DFT results

Q: What does WC give for hexagonal LaCuGe (#187) (-0.75% biaxial strain in the (0001) plane)?
A: The average DOS within approximately ±0.2 eV of the Fermi level is 0.731 states/eV per atom, the mean carrier speed at the Fermi energy is 2.513 10⁵ m/s, the ΔE vs. the undeformed cell is 1.585 meV atom⁻¹ and the half-trace of the in-plane stress tensor (compression negative) is -1.484 GPa.

Task: estimate the DFT (PBEsol) result for tetragonal Ti₇As (#139).
Answer: average DOS within approximately ±0.2 eV of the Fermi level 1.453 states/eV per atom

Task: estimate the HSE06 hybrid DFT result for Rh (Fm-3m) (+2.4% uniaxial strain along [111], other dimensions held).
Answer: average DOS within approximately ±0.2 eV of the Fermi level 0.907 states/eV per atom, mean carrier speed at the Fermi energy 7.826 10⁵ m/s, ΔE vs. the undeformed cell 12.51 meV atom⁻¹ and longitudinal stress in uniaxial tension (+) or compression (−) 12.01 GPa

Q: What does MS-PBEl give for hexagonal GdTiO₃ (#194)?
A: The average DOS within approximately ±0.2 eV of the Fermi level is 0.505 states/eV per atom, the spin polarisation of the electronic states near the Fermi level is -46.26 % and the largest single-site spin moment (m_max) is 6.787 Bohr magnetons.